First-principles data

GGA-PBEsol gives orthorhombic ZnPdSc (Cmcm) a theoretical VBM–CBM gap of 0.0 eV.

LDA predicts that Zn on the B site (site 1 of 2) in trigonal BN (P3m1, no. 156) ((0001)-oriented, in-plane biaxial strain of +1%, 1 of 18 sites doped) has a cell spin magnetic moment of 1 μB and a largest atomic spin magnetic moment of 0.108 μB.